Calculated properties

MS1 gives KMgZnBO3Br2 (R3) a mixing energy relative to KZn2BO3Br2 and KMg2BO3Br2 in the R32 structure of -2.741 meV per atom.